When an O vacancy near the interface of SiO2 on the polar faces of 4H-SiC (3.1 Å into the amorphous SiO2 from interface 1, the Si face, (0001), of 4H-SiC against SiO2, total charge 0, reaction: Si-Si + NH3 → Si-NH2 + H-Si) is calculated with r2SCAN (remark: one path at one site in one model; the bonds that change differ from those named; an end point may not be fully relaxed; the reactants have a lower arrangement; not checked against measurements), the forward barrier is 1.11 eV.

When the As_2O≡Ga• defect near the interface of Al2O3 on cation-ended In0.5Ga0.5As(001) (0.5 Å into the In0.5Ga0.5As from interface 1, the upper cation-terminated (001) face of In0.5Ga0.5As against Al2O3, total charge 0, reaction: among the atoms of Ga-H + HCl, a step that breaks Cl-H and forms In-Cl, Al-O and H-H) is calculated with r2SCAN+rVV10 (remark: one path at one site in one model; a more direct path may be much lower; the H2 is bound to the site; the start is hardly a minimum; not checked against measurements), the forward barrier is 0.02 eV.